DFT results

crystal	space group	system	method	remark	result
bare Ru(0001)	-	ordered monolayer of the carboxylic acid C7H6O2 (R-COOH → RCOO* + ½ H2, R = phenyl), 4.54 molecules per nm², 2 per cell	optB88-vdW on rev-vdW-DF2 geometries	not checked against measurements; noisy by about 0.05 eV	work function of the uncoated surface 5.32 eV
In₂O₃ (amorphous)	-	In atom (bonded to 6 O; 3.98 Å from the defect) at an O vacancy (charge +2; the missing O was bonded to 3 In; nearest metals In at 2.5 Å, In at 2.9 Å, In at 3.2 Å, In at 3.6 Å and In at 3.8 Å)	r²SCAN	such values missed their lab check, which had only other elements; a learned potential made the glass; includes a lasting rearrangement of the glass	quadrupole coupling C_Q of ¹¹⁵In -315 MHz; field-gradient asymmetry η 0.45
non-crystalline SiO₂ with 4.1 surface OH groups per square nanometer	-	reaction [C4H10O2Si]H* + Hf(NMe2)4 → [C4H10O2Si]Hf(NMe2)3* + HNMe2 (Hf(NMe2)4 = tetrakis(dimethylamido)hafnium) at a full inhibitor layer of butyltrihydroxysilane (bound by Si(nBu)(OH)3 + H* → SiC4H11O2* + H2O; 2.8 per nm²), less one molecule per cell,, 1.45 nm² surface unit cell	HSE06-D3(BJ)//r²SCAN+rVV10	not checked against measurements; from a constrained structure, not a true saddle; one patch of a glass that a learned potential made; the slab has a lower form	transition-state energy (relative to the separated reactants) -1.06 eV; activation barrier (from the adsorbed state) -0.03 eV
InGaZnO₄ in a low-density amorphous state at 5.24 g/cm³	-	O atom (bonded to 1 In, 1 Ga and 1 Zn; 3.92 Å from the defect) at interstitial H (charge -1; as H on metal; nearest metals Zn at 1.8 Å, In at 1.9 Å, In at 2.8 Å, Ga at 2.8 Å and In at 3.1 Å)	HSE06 on r²SCAN geometries	such values missed their lab check; a learned potential made the glass; usually not the lowest form at this charge; the sign means little, as η is near 1	quadrupole coupling C_Q of ¹⁷O 4.59 MHz
W(110) with 3.5 I per nm² on its terrace	-	etch step *WI3 + *I → WI4(g) (the W is an adatom, and takes I from the terrace), 1.13 nm² cell	r²SCAN+rVV10	other bonds change too	Bader charge of the reacting I atom at the transition state -0.38 e
an isolated pair of neutral Si and Pb atoms	-	lowest electronic state found, spin-unrestricted	scalar-relativistic PBE0	unlike r2SCAN's	net number of unpaired spins (0.35 Å apart) 0.00; net number of unpaired spins (0.4 Å apart) 0.00; net number of unpaired spins (0.6 Å apart) 0.00
gaseous OF⁺	-	triplet, cation of: oxygen monofluoride	ωB97X-D3(BJ)	-	O-F distance 1.217 Å
wurtzite-type ZnO containing 4.17 at.% substitutional selenium on an anion basis	-	Zn₄₈O₄₆Se₂ cell at its equilibrium lattice parameters	PBEsol	the same calculation in r2SCAN+rVV10 missed its lab check	optical permittivity perpendicular to c 5.48; optical permittivity along c 5.61
O vacancy near an interface of the Hf₀.₅Zr₀.₅O₂/SiO₂/Si(001) stack	-	0.8 Å into the amorphous SiO2 from interface 3, the second interface of SiO2 with Hf0.5Zr0.5O2, at a site bonded to 1 Hf + 1 Si + 1 Zr	HSE06	one site in one model; one charge is only metastable; the defect moves or rebonds away from this site; not converged with the cell's size; this method missed its lab check; includes rebonding	mass-weighted displacement ΔQ between the charge states (+2/0) 11.0 amu^½ Å
titanium-doped HfO₂, monoclinic P21/c polymorph, 6.25% cation-site doping	-	in-plane lattice fixed to the polar phase's (001) plane at -2% biaxial strain, most stable orientation of this phase, one Hf₃₀Ti₂O₆₄ special quasirandom structure	PBEsol	not checked against measurements	shortest edge of the pseudocubic cell 4.899 Å; middle edge of the pseudocubic cell 5.114 Å; longest edge of the pseudocubic cell 5.329 Å
Ti-site co-substituted CaTiO₃ perovskite (1 Sc + 1 Ta, 8-f.u. cell)	-	stress-free P1 cell, most stable ordering found, pseudocubic frame with a ≤ b ≤ c, single-domain state at 0 K, strain held fixed	r²SCAN+rVV10 with PBEsol's Born charges and ε∞	this method missed its lab check; seems to include a switch that may be irreversible; the cell is polar, so this may be a frozen ferroelectric's response; r2SCAN+rVV10 overestimates undoped CaTiO3's permittivity	permittivity between fields of ±1 MV/cm (along b) 144; polarization induced by 1 MV/cm (along b, in the stiffer sense) 7.44 μC/cm²; energy density stored at 1 MV/cm (along b, in the stiffer sense) 3.26 J/cm³; polarization induced by 1 MV/cm (along b, in the softer sense) 17.92 μC/cm²; energy density stored at 1 MV/cm (along b, in the softer sense) 4.99 J/cm³
free-standing (111) slab of polar orthorhombic (Pca21) HfO₂ with 3 cation layers	-	polar axis along c, 4 H₂O adsorbed on each surface and 1 H⁺ transferred from the positive to the negative surface per 45 Å² cell	r²SCAN+rVV10	not checked against measurements	mean bond length of O bound to 3 cations (at the polarization's positive face) 2.12 Å; mean Bader charge of O bound to 3 cations (at the polarization's positive face) -1.31 e; mean bond length of O bound to 4 cations (at the polarization's positive face) 2.17 Å; mean Bader charge of O bound to 4 cations (at the polarization's positive face) -1.33 e; mean bond length of OH bound to 1 cation (at the polarization's positive face) 2.10 Å; mean Bader charge of OH bound to 1 cation (at the polarization's positive face) -0.68 e
clean Si(001)-2×1 with one Ga atom at the nearest top-layer site of the same type, not bonded to the site	-	reaction Si2H6(g) → Si2H5* + H* (dissociative adsorption) at the two atoms of one dimer (bare Si and bare Si), surface cell area 2.36 nm²	transition-state theory on rev-vdW-DF2//r²SCAN+rVV10	r2SCAN+rVV10 missed its lab check on barriers	log10 of the rate of crossing the barrier in s⁻¹ (from the gas at 1 Torr, per free site, 400 °C) 2.9; log10 of the rate of crossing the barrier in s⁻¹ (from the gas at 1 Torr, per free site, 600 °C) 2.5; log10 of the rate of crossing the barrier in s⁻¹ (from the gas at 1 Torr, per free site, 800 °C) 2.3; log10 of the rate of crossing the barrier in s⁻¹ (from the gas at 1 Torr, per free site, 1000 °C) 2.2; log10 of the rate constant of crossing the barrier in s⁻¹ (from the adsorbed state, 400 °C) 9.7; log10 of the rate constant of crossing the barrier in s⁻¹ (from the adsorbed state, 600 °C) 10.1
gallium- and lanthanum-codoped wurtzite AlN, with 4.17% and 4.17% of cation sites occupied, respectively	-	single-domain, fully relaxed Al₄₄Ga₂La₂N₄₈ supercell, one special quasi-random structure	HSE06	not checked against measurements	elastic constant C11 364 GPa; elastic constant C12 138 GPa; elastic constant C13 110 GPa; elastic constant C33 359 GPa; elastic constant C44 107 GPa
OH-terminated β-Ga₂O₃(010) (5.8 terminal and 5.8 bridging groups per nm²) after exchange of 0.7 OH groups per nm² for bromine	-	surface unit cell of 1.37 nm²	r²SCAN+rVV10	-	mean Bader charge (added Br bonded to 1 Ga) -0.59 e; mean Br-Ga bond length (added Br bonded to 1 Ga) 2.394 Å
bare Co(0001) surface	-	reaction EtOH → C2H5O* + H* (by C-H scission; EtOH = ethanol), 0.84 nm² surface unit cell	rev-vdW-DF2//r²SCAN+rVV10	not checked against measurements	reaction energy (from the separated reactants to the adsorbed products) -0.47 eV
ScAl₇N₈	#8	Hf_{Al} center, ordered-alloy cell, site 2a, N coordination number 4, mean distance to these N atoms 1.91 Å, with elemental reference states as the atomic chemical potentials	HSE06	a lower state may be missing; a hybrid suits this metal reservoir poorly; not checked against measurements	formation energy with Fermi level in mid gap 0.12 eV; most stable charge with Fermi level in mid gap 1 e; formation energy with Fermi level at valence band top (charge +1) -2.57 eV; formation energy with Fermi level at valence band top (charge 0) 2.14 eV; formation energy with Fermi level at valence band top (charge -1) 7.12 eV
the second transition state in the aqueous cleavage of the Ge-O bond of Ge(OH)3-OH by HF	-	3 further explicit waters, etchant at 1 mol/L, associative path; at this point: H transfer	ωB97M-V/SMD//B3LYP-D4	-	Ge-O Wiberg bond order (bond to the leaving group) 0.69; intrinsic atomic orbital charge on the central Ge 1.78 e; intrinsic atomic orbital charge on the leaving O -0.85 e
LaPd	#63	J ∥ [100] on (001), single crystal, Fuchs-Sondheimer-type diffuse surfaces with p = 0	r²SCAN + a Boltzmann size-effect model	not checked against measurements; its bulk resistivity comes from a calculation that missed its lab check	square-wire resistivity at 295 K (5 nm wide) 42.3 μΩ cm; square-wire resistivity at 295 K (10 nm wide) 32.5 μΩ cm; square-wire resistivity at 295 K (20 nm wide) 27.7 μΩ cm
otherwise uncovered (101̄0) surface of GaN	-	reaction CH3* → CH2* + H* (decomposition of an adsorbed fragment; the group's H moves to a surface N atom that is three or more bonds from its site, and its C atom bonds to a surface Ga atom that is two bonds from its site) at two bonded surface atoms (Ga-CH3 and N-H), surface cell area 1.32 nm²	transition-state theory on RPBE//r²SCAN+rVV10	r2SCAN+rVV10 missed its lab check on barriers	log10 of the rate constant of crossing the barrier in s⁻¹ (700 °C) 0.8; log10 of the rate constant of crossing the barrier in s⁻¹ (900 °C) 2.8; log10 of the rate constant of crossing the barrier in s⁻¹ (1100 °C) 4.2
Mo(NH₂)F₂* → Mo(NH)F₂* + H* on the Mo/N-terminated β-Mo₂N(001) surface	-	-	r²SCAN+rVV10//rev-vdW-DF2	this method puts whole depositions too far uphill	reaction energy (each species adsorbed separately) -0.03 eV
Si-I	-	Moᵢ center, neutral, defect concentration 1 × 10²⁰ cm⁻³	r²SCAN + T-matrix and Boltzmann transport	this method missed its lab check	lattice thermal conductivity at 300 K (free paths limited by boundaries to 20 nm) 11.8 W/(m K); lattice thermal conductivity at 300 K (free paths limited by boundaries to 100 nm) 21.0 W/(m K); lattice thermal conductivity at 300 K (free paths limited by boundaries to 1000 nm) 33.2 W/(m K)
silicon-doped Hf₀.₅Zr₀.₅O₂, monoclinic P21/c polymorph, 6.25% cation-site doping	-	in-plane lattice fixed to the polar phase's (111) plane at +1% biaxial strain, most stable orientation of this phase, one Hf₁₅Zr₁₅Si₂O₆₄ special quasirandom structure	PBEsol	not checked against measurements; the monoclinic phase is strongly distorted	shortest edge of the pseudocubic cell 5.034 Å; middle edge of the pseudocubic cell 5.192 Å; longest edge of the pseudocubic cell 5.402 Å
bare MgO(100)	-	surface Mg atom (bonded to 5 O, and to Cl of the adsorbate; level with the adsorbate-free surface's top heavy atom; one of 4 alike) beside intact adsorbed HfCl4, coverage 0.71 per nm²	HSE06 ΔSCF on r²SCAN+rVV10 geometries	its lab check passed, but had no case like this; its calibration, in a metal, may not carry over; a bond of the surface opens	core-level Mg 2p3/2 binding energy (from the vacuum level of the adsorbate-free surface, calibrated to one measured line) 54.06 eV